Computed values

rev-vdW-DF2 run on HgN3 in P21/c, at 2 GPa finished: hole effective mass mh* harmonically averaged over directions = 0.623 m0
AM05 run on Cs2Te3 in Cmc21 finished: hole effective mass mh* harmonically averaged over directions = 1.151 m0
WC run on O9Sr3Ti2Zr in Cmmm, at 6 GPa finished: hole effective mass mh* harmonically averaged over directions = 1.262 m0
r²SCAN run on cotunnite (Cl2Pb) in Pnma, +0.75% shear strain between [010] and [100] finished: hole effective mass mh* harmonically averaged over directions = 1.912 m0, elastic strain energy = 0.108 meV atom⁻¹, shearing stress (τ) = 0.171 GPa
r²SCAN run on Al2Ba3O6 in I4/mmm finished: hole effective mass mh* harmonically averaged over directions = 1.151 m0, optical transition energy (median) = 10.05 eV
r²SCAN run on C4CoMgN4Se4 in I-4 (remark: doubtful) finished: hole effective mass mh* harmonically averaged over directions = 2.659 m0
optB88-vdW run on NSbSe in P21/c finished: hole effective mass mh* harmonically averaged over directions = 0.282 m0
GGA-PBEsol run on Au4Ba2S5SeSn2Te2 in P1 finished: hole effective mass mh* harmonically averaged over directions = 0.638 m0
OFR2 run on Mg3Se2Te in Immm, -2% biaxial strain in the (010) plane finished: hole effective mass mh* harmonically averaged over directions = 0.450 m0, elastic strain energy = 8.112 meV atom⁻¹, avg. in-plane stress (+ = tension) = -3.122 GPa
GGA-PBEsol run on ordered Ge1.5Si1.5N4 in R3, on the lattice of Zr3Si3N8 (remark: doubtful) finished: hole effective mass mh* harmonically averaged over directions = 1.313 m0
r²SCAN run on Mg7Se5Te2 in R3m finished: hole effective mass mh* harmonically averaged over directions = 0.552 m0
r²SCAN run on CaCs2S4Zn2 in C2/m, +1% uniaxial strain along [010] (remark: doubtful) finished: hole effective mass mh* harmonically averaged over directions = 0.906 m0
HSE06 run on GeO4Zr in I41/a, +2.25% shear strain between [100] and [001] (remark: doubtful) finished: hole effective mass mh* harmonically averaged over directions = 1.378 m0
r²SCAN run on Al3O7Sb in R3m finished: hole effective mass mh* harmonically averaged over directions = 2.449 m0, Hill-averaged shear modulus GH = 74.03 GPa, E_VRH = 189.4 GPa, C11 = 264.1 GPa, C12 = 125.4 GPa
r²SCAN run on Hf4InPt4Sb2Tl in I-4 finished: hole effective mass mh* harmonically averaged over directions = 0.386 m0, optical transition energy (median) = 3.425 eV
GFN1-xTB (tight binding) run on ordered WS1.5Se0.5 in Cm (remark: doubtful: it relaxed to a cell whose proportions differ from the given one's by over 8%) finished: hole effective mass mh* harmonically averaged over directions = 0.634 m0
GAM run on Cs2H6Si in Fm-3m, -1% uniaxial strain along [001] (remark: doubtful) finished: hole effective mass mh* harmonically averaged over directions = 1.960 m0
GGA-PBEsol run on GaBN2 in P3m1, +2% biaxial strain in the (0001) plane finished: hole effective mass mh* harmonically averaged over directions = 0.691 m0, elastic strain energy = 10.52 meV atom⁻¹, avg. in-plane stress (+ = tension) = 9.716 GPa
GGA-PBEsol run on MnNaO5P in P-1 (remark: doubtful) finished: hole effective mass mh* harmonically averaged over directions = 1.343 m0
rev-vdW-DF2 run on Br2I2OW in P1 (remark: doubtful) finished: hole effective mass mh* harmonically averaged over directions = 0.494 m0
LDA run on As2C2F12N2Te4 in P21/c, at 4 GPa (remark: doubtful) finished: hole effective mass mh* harmonically averaged over directions = 1.878 m0
TPSS run on BrIrTe in C2/m finished: hole effective mass mh* harmonically averaged over directions = 0.837 m0
HSE06 run on CaH6LuNa in P-6, +0.8% biaxial strain in the (11-20) plane (remark: doubtful) finished: hole effective mass mh* harmonically averaged over directions = 1.252 m0
GGA-PBEsol run on Al4B3P7 in Imm2 finished: hole effective mass mh* harmonically averaged over directions = 0.316 m0, Hill-averaged shear modulus GH = 69.01 GPa, E_VRH = 171.2 GPa, Hill-averaged Poisson ratio = 0.241, empirical Vickers hardness estimate = 10.42 GPa
r²SCAN run on BaH5RhSr in Imm2, -2.4% uniaxial strain along [100] (remark: doubtful) finished: hole effective mass mh* harmonically averaged over directions = 1.909 m0
r²SCAN run on HgMg4S5 in I-4, +4.5% uniaxial strain along [110], other dimensions held finished: hole effective mass mh* harmonically averaged over directions = 0.803 m0, elastic strain energy = 12.09 meV atom⁻¹, stress along the uniaxial loading direction (positive for tension) = 3.693 GPa
optB86b-vdW run on GaNBr in C2/m finished: hole effective mass mh* harmonically averaged over directions = 0.587 m0
LDA run on CsF4P in C2 (remark: doubtful) finished: hole effective mass mh* harmonically averaged over directions = 5.138 m0
v2-sregTM run on Cs2TiCl2Br4 in I4/mmm (remark: doubtful) finished: hole effective mass mh* harmonically averaged over directions = 1.258 m0
TASK run on Au2CaGeS2Se2 in C2 finished: hole effective mass mh* harmonically averaged over directions = 0.718 m0
r²SCAN run on AgNaTe in Cmme finished: hole effective mass mh* harmonically averaged over directions = 0.812 m0
LAK run on CSn in R3m finished: hole effective mass mh* harmonically averaged over directions = 0.253 m0